DFT results

When a (110) slab of Cl1 F3 Pd1 Rb2 (Amm2) (7.1 Å thick film) is calculated with HSE06, the calculated band gap is 4.02 eV.